Calculated properties

compound  symmetry  method  result
tetragonal MgZr3Mn2  P4/mmm, tetragonal  r²SCAN  mean Bader atomic volume of magnesium 10.1 Å³; mean Bader atomic volume of zirconium 23.8 Å³; mean Bader atomic volume of manganese 20.4 Å³
orthoferrite TbFeO3  -  r2SCAN+U  mean Bader atomic volume of terbium 13.3 Å³; mean Bader atomic volume of iron 7.3 Å³; mean Bader atomic volume of oxygen 12.0 Å³